Q: What does LDA give for ordered MnAlSi0.25Ge0.75 (I4mm) (remark: doubtful: it includes the strain energy of another functional's geometry)?
A: The energy of mixing from MnAlGe and MnAlSi in the P4/nmm structure is 4.213 meV/atom.

Q: What does HSE06 give for ordered MnAlSi0.75Ge0.25 (I4mm) (remark: doubtful)?
A: The energy of mixing from MnAlGe and MnAlSi in the P4/nmm structure is 3.138 meV/atom.